At the RPBE//rev-vdW-DF2 level, CHCCCHCHC adsorbed on the Rh (211) facet (remark: the same calculation in rev-vdW-DF2 missed its lab check) shows a formation energy ΔEf with respect to gaseous CH₄ and H₂ of 8.04 eV.
According to r2SCAN+rVV10//rev-vdW-DF2, CH₃CH₂O adsorbed on the Ir (111) facet (remark: the same calculation in rev-vdW-DF2 missed its lab check) has a formation energy taking CH₄(g), H₂O(g) and H₂(g) as reference states of 1.48 eV.
According to optB88-vdW//rev-vdW-DF2, MoO(C₂H₅)Cl₃ adsorbed on the Mo (110) facet (remark: the same calculation in rev-vdW-DF2 missed its lab check; some starts fell apart, so it may be short-lived) has a formation energy relative to Mo(s), CH₄(g), HCl(g), H₂O(g) and H₂(g) of -4.47 eV.
At the r2SCAN+rVV10//rev-vdW-DF2 level, H adatom on the Ru(10-15) surface with an initial C₂H₅ areal density of 5.9 nm⁻² (1.35 nm² of surface per periodic cell) (remark: the same calculation in rev-vdW-DF2 missed its lab check on clean surfaces; the layer rearranges into a lower form than its reference; the search may have missed a lower arrangement of the layer) shows a ΔEf (vs. H₂(g)) of -0.72 eV and a ΔΔE_ads vs. clean surface (positive = weaker binding) of 0.04 eV.
According to HISS, nitrogen incorporated in place of oxygen in the amorphous InGaZnO₄ network (parent site O, CN = 3: Ga 1.83 Å, Zn 1.93 Å, Zn 1.96 Å, Fermi level: CBM, references: ½N₂, ½O₂) (remark: a learned potential made the glass; not checked against measurements, and a related check on crystals missed; a single hole may be bound too weakly; one site in one model) has a defect formation energy E^f[X^q] for q = 0 of 4.44 eV.
At the r2SCAN level, fluorine incorporated in place of oxygen in the amorphous Ga₂O₃ network (O site originally coordinated by three Ga at 1.86, 1.86 and 1.91 Å, Fermi level at the CBM, relative to ½F₂ and ½O₂) (remark: a learned potential made the glass; not checked against measurements; one site in one model) shows a defect formation energy E^f[X^q] for q = +1 of 0.54 eV.
According to DD-PBE0, F on O's site in amorphous Ga-Zn oxide (Ga:Zn = 1:1) (at an O site originally bonded to Ga at 1.80 Å, Zn at 1.85 Å, Zn at 1.96 Å, Fermi level at the conduction band minimum, against ½F2 and ½O2) (remark: a learned potential made the glass; not checked against measurements; one site in one model; includes a lasting rearrangement of the glass) has a defect formation energy E^f[X^q] for q = +1 of 0.43 eV.
According to r2SCAN+rVV10//rev-vdW-DF2, CH₂CC adsorbed on the Mo/N-terminated (001) surface of β-Mo₂N (remark: the same calculation in rev-vdW-DF2 missed its lab check; the program warned about an electronic state) has a formation energy ΔEf with respect to gaseous CH₄ and H₂ of 2.80 eV.
At the RPBE//rev-vdW-DF2 level, CH3CH(CH3)NCHCH adsorbed on Ni/Si-terminated NiSi(111) (remark: the same calculation in rev-vdW-DF2 missed its lab check) shows a formation energy taking CH₄(g), NH₃(g) and H₂(g) as reference states of 4.75 eV.